Simulation summary

With r²SCAN+rVV10, we obtain for Pb4Bi2Se7 (R-3m) a mass density of 7.92 g/cm³, an energy relative to competing phases of 4 meV atom⁻¹ and a cohesive energy E<sub>c</sub> of 3.36 eV atom⁻¹.